gaseous PtCl(CO), name: carbonylchloroplatinum; ωB97M-V without VV10//ωB97X-D3(BJ) (remark: not checked against measurements); mean static electronic polarizability volume α′: 9.58 Å^3
amorphous Ta₂O₅ with 4.7 OH/nm², MoO2Cl2 adsorbed on a full inhibitor layer of trimethoxy(propyl)silane (bound by Si(nPr)(OMe)3 + H* → SiC5H13O2* + CH4O; 1.6 per nm²), less one molecule per cell,, simulation cell cross-section 1.27 nm²; HSE06-D3(BJ)//r²SCAN+rVV10 (remark: not checked against measurements; one patch of a glass that a learned potential made; the slab has a lower form); energy change on adsorption of the intact molecule (negative if bound): -1.31 eV
Ag (silver) (Fm3̄m), freestanding 0.95 nm (111) film, 4-atomic-layer-thick film; r2SCAN (remark: not checked against measurements); formation energy per atom relative to the parent bulk crystal at 0 K: 0.207 eV atom⁻¹; excess energy per unit nominal surface area at 0 K: 0.91 J/m^2
silylation channel of the gas-phase AlH(CH₃)₂ + SiHCl₃ reaction leading to AlH(SiCl₃)(CH₃) + CH₄; PW6B95-D3(BJ)//ωB97X-D3(BJ) (remark: not checked against measurements); ΔH‡(298 K) relative to separated reactants on the singlet surface: 109.3 kJ/mol